First-principles data

r2SCAN+rVV10 run on ordered ZnSe0.2Te0.8 (I-4) finished: hole eff. mass (directional harmonic avg.) = 0.238 mₑ
LAK run on TiSi3C4 (R3m) finished: hole eff. mass (directional harmonic avg.) = 0.691 mₑ
TM run on Tl3ClBr2 (P-3m1) (remark: doubtful) finished: hole eff. mass (directional harmonic avg.) = 0.409 mₑ
rMS-RPBEl run on ordered AgAlSe0.5S1.5 (C2) (remark: doubtful) finished: hole eff. mass (directional harmonic avg.) = 0.822 mₑ
N12 run on LiAlI4 (I-4) (remark: doubtful: it relaxed to a cell whose proportions differ from the given one's by over 8%) finished: hole eff. mass (directional harmonic avg.) = 2.025 mₑ, Hill-averaged shear modulus G_H = 1.67 GPa, isotropic Young's modulus in the Voigt–Reuss–Hill (VRH) scheme = 3.77 GPa, C11 = 3.34 GPa, C12 = -0.40 GPa
DFT-PBEsol run on Ga5AlP2As4 (R3) finished: hole eff. mass (directional harmonic avg.) = 0.180 mₑ, Hill-averaged shear modulus G_H = 44.56 GPa, isotropic Young's modulus in the Voigt–Reuss–Hill (VRH) scheme = 111.5 GPa, C11 = 139.7 GPa, C12 = 48.47 GPa
v2-sregTM run on CaAg2GeS4 (I222) finished: hole eff. mass (directional harmonic avg.) = 0.417 mₑ
DFT-HSE06 run on Y4AsN3 (Pm-3m) (remark: doubtful: the gap is so narrow that the bands may be inverted) finished: hole eff. mass (directional harmonic avg.) = 0.111 mₑ